r2SCAN gives IrPt7Si8 (Pm) (+1.5% biaxial strain in the (100) plane) an electronic DOS in a window of about ±0.4 eV centered on the Fermi energy of 0.232 states/eV per atom, an energy relative to the unstrained structure of 7.268 meV/atom and a half-trace of the in-plane stress tensor (compression negative) of 4.950 GPa.

rev-vdW-DF2 predicts that PtMo3Te8 (Pmm2) has an electronic DOS in a window of about ±0.4 eV centered on the Fermi energy of 0.395 states/eV per atom.

r2SCAN gives Ta3WC2 (tantalum tungsten carbide) (P-3m1, no. 164) (P-3m1 order with 25% unlike pairs) an electronic DOS in a window of about ±0.4 eV centered on the Fermi energy of 0.295 states/eV per atom and an energy per atom referenced to the P3m1 atomic arrangement of -0.593 meV/atom.

PBE predicts that Y5Si3C (P63/mcm) (+3.6% uniaxial strain along [1-100], other dimensions held) (remark: doubtful: the average over energy may be far from the value at the Fermi level itself, and can even change the other way) has an electronic DOS in a window of about ±0.4 eV centered on the Fermi energy of 0.580 states/eV per atom.

revPBE gives CaMg4Ta (P-6m2) (on the lattice of CaMg4Hf) an electronic DOS in a window of about ±0.4 eV centered on the Fermi energy of 0.820 states/eV per atom.

PBE gives ordered Ta0.5Nb0.5O2 (P-42_1m, no. 113) (+0.75% shear strain between [001] and [100]) an electronic DOS in a window of about ±0.4 eV centered on the Fermi energy of 0.457 states/eV per atom, an energy relative to the unstrained structure of 0.197 meV/atom and a shear stress component of 0.704 GPa.

r²SCAN+SOC gives Ba2TaSnO6 (barium tantalum tin oxide) (P4/mmm, no. 123) (+4.5% biaxial strain in the (001) plane) (remark: doubtful) an electronic DOS in a window of about ±0.4 eV centered on the Fermi energy of 0.172 states/eV per atom.

PBEsol predicts that HfRu2MoO8 (hafnium ruthenium molybdenum oxide) (P2/m, no. 10) has an electronic DOS in a window of about ±0.4 eV centered on the Fermi energy of 0.716 states/eV per atom.